PBE run on GaScAl2O6 [R3] (remark: doubtful: it includes the strain energy of another functional's geometry) finished: energy of mixing from GaAl3O6 and GaSc3O6 in the R3 structure = 23.72 meV/atom
LDA run on gallium scandium aluminum oxide GaSc2AlO6 [#146] (remark: doubtful: it includes the strain energy of another functional's geometry) finished: energy of mixing from GaAl3O6 and GaSc3O6 in the R3 structure = 13.40 meV/atom